Simulation summary

With r²SCAN+rVV10, we obtain for the etch step (*O)2Si(OH)2 + COF2(g) → (*O)2SiF(OH) + COF(OH)(g) (COF2 replacing OH) on hydroxylated α-quartz SiO₂(0001) with 9.7 geminal silanols per nm² (surface area of 1.44 nm² per cell) a ΔE_ZPE for the barrier measured from the adsorbed state of -0.04 eV, a ZPVE correction to the saddle-point energy relative to isolated reactants of -0.01 eV, a zero-point energy contribution to the adsorption energy prior to reaction of 0.03 eV and a ZPE correction to the reaction energy (separated reactants → separated products) of 0.02 eV.